First-principles data

r²SCAN+rVV10 gives a single Al adatom on Cu(111) under 3% of biaxial tension a closest Cu separation at the energetically most favourable adsorption site of 2.40 Å, an adatom height at the lowest-energy site, relative to the outermost atom of the clean surface of 1.83 Å, a Bader charge at the lowest-energy site of 0.86 e, an abs(μ_spin) on the adatom (Hirshfeld, lowest site) of 0.00 μB and an energy cost of moving from the fcc to the hcp hollow of 0.015 eV.

HSE06 at r²SCAN's lattice predicts that a C_i center in 3C-SiC (3C polytype, charge +1, D2 but nearly D2d symmetry) has a carbon–carbon bond distance in the defect centre of 1.309 Å.

PBEsol gives the band of the symmetric N-C stretch of CH3 bonded to N (one mode per cell) at the reacting site before the step NMe2* + H* → HNMe2 (earlier: HNMe2 dissociates at a bond to H) on bare Mo(110) (1.1 nm² cell) (remark: not checked against measurements) an IR intensity per cell with the field normal to the surface of 6.5 km/mol.

RPBE predicts that one adsorbed Os atom on an Zn(0001) substrate (remark: the same calculation in r2SCAN+rVV10 missed its lab check on metal adatoms; the adatom is partly embedded, or the surface buckles under it) has an Eb of the adatom relative to the free atom (negative = bound) of -4.351 eV.

DD-PBE0 on HSE06 geometries gives the Ti_Zr–C_O pair in m-ZrO2 (charge +1, spin 1/2, on the O site with 3 Zr at a mean 2.09 Å, about C1 symmetry, nucleus: Zr with 6 O at 2.04 to 2.28 Å and 1 C at 2.39 Å, 2.39 Å from the atom with the most spin) (remark: hardly checked against measurements for such a metal; this charge is never the stable one; the isotropic part lacks core polarization) a ⁹¹Zr anisotropic hyperfine coupling constant b (A∥ = a + 2b) of -2.62 MHz.

r²SCAN predicts that the recoil ejection of Ge from the surface of initially bare Ge(100), with buckled dimers (p(2×2)), then modified (added O: 3.1 per nm²) (kick along the outward normal to the Ge atom, which has 1 Ge-Ge and 3 Ge-O bonds to the surface and is outermost, 1.28 nm² cell at 0 K) has a length of its Ge-Ge bond to the surface (before the kick) of 2.99 Å, a mean Ge–O anchoring bond length, pre-kick of 1.98 Å and an average QTAIM charge of the O atoms directly bonded to it before the impulse of -1.22 e.

HSE06 predicts that an O vacancy holding one H (charge 0; as H on metal; the missing O was bonded to 3 In; nearest metals In at 1.9 Å, In at 2.1 Å, Ga at 3.2 Å, In at 3.3 Å and In at 3.5 Å) in non-crystalline In-Ga oxide of metal composition In:Ga = 1:1 (remark: not checked against measurements; a learned potential made the glass; it may ionize in a larger cell) has an E(q) − [E(q+1) + E(q−1)]/2 (positive means charge state q is never stable) of 0.59 eV.

TASK on r²SCAN geometries predicts that heavily indium-doped ZnTe (F-43m, 1.1×10²¹ dopant atoms/cm³ on 6.25% of the zinc sites) (neutral dopants in a periodic supercell, lattice constants fixed at the undoped r2SCAN+rVV10 values, without SOC) (remark: not checked against measurements) has a calculated mean energy of the minority-spin In s level in the gap (above the valence band edge) of 2.58 eV, a calculated bottom of the minority-spin In s level in the gap (above the valence band edge) of 2.33 eV, a calculated top of the minority-spin In s level in the gap (above the valence band edge) of 2.67 eV, a filling of the minority-spin In s level in the gap of 0.0 % and a share on In of the minority-spin In s level in the gap of 36 %.

PBEsol ΔSCF on r²SCAN+rVV10 geometries predicts that a surface Zn atom (bonded to 2 O and F, and to 2 Cl of the adsorbate; 1.5 Å below the adsorbate-free surface's top heavy atom) beside reacted ZrCl4 (split into Cl3F2Zr (with F2 from the slab, on O and Zn) and Cl (on Zn)) on fluorinated wurtzite ZnO(10-10), with 11.9 F per nm² (coverage 0.75 per nm²) (remark: its lab check passed, but had no case like this; the surface is metastable, as it has a lower form; its calibration, in a metal, may not carry over; other products may be lower) has a Zn 2p3/2 BE (vs. E_vac of the adsorbate-free surface, one-point calibration to experiment) of 1028.58 eV.

LDA gives NaCl-type ZnO with Mn substituting 4.17% of the cations (no applied stress, one SQS realization with cell contents Zn46Mn2O48) (remark: the same calculation in r2SCAN+rVV10 missed its lab check) an energy above the wurtzite phase of 208.4 meV per formula unit.

RPBE//rev-vdW-DF2 predicts that the reaction MoH2Cp2* → MoHCp2* + H* on Si-terminated Mo5Si3(110) (remark: the top lies below the separated reactants or products) has a saddle-point energy with respect to the gaseous reactant of -0.06 eV.

PBEsol gives C at the Σ9 (114)[1-10] symmetric tilt grain boundary in fcc Rh (0.82 solute atoms per nm²) (remark: the same calculation in r2SCAN missed its lab check) an energy change on moving the solute from its most stable bulk Rh site to the most stable segregation site (negative if bound) of -0.55 eV.